compound; symmetry; system; method; barrier height for electron injection from CdTe (HSE06) [eV]; HSE06 hole injection barrier from CdTe [eV]; lower of the HSE06 electron and hole injection barriers from CdTe [eV]
(01-12) CaSnF6 surface; R-3; against: CdTe; band alignment (HSE06, as a correction to r2SCAN); 0.54; 6.09; 0.54
(100) Cs2Rb3Na2Ag8V5O20 surface; C2; against: CdTe; band alignment (HSE06, as a correction to r2SCAN+rVV10); 1.24; 0.33; 0.33